At the r2SCAN level, La interface diffusion at the Rh(111) ∥ α-Al2O3(0001) CSL interface (Al-terminated) (3:1 surface unit cells, twist angle 30°, in-plane strain in Al2O3 of -2.2% and -2.2%) (remark: this method missed its lab check; an idealized interface; the cell's two interfaces act on each other across the thin layer) shows a relative energy of substitutional La, referenced to the most stable La state there of 0.72 eV and a substitutional lanthanum–rhodium vacancy pair energy relative to the most stable lanthanum state there of 0.00 eV.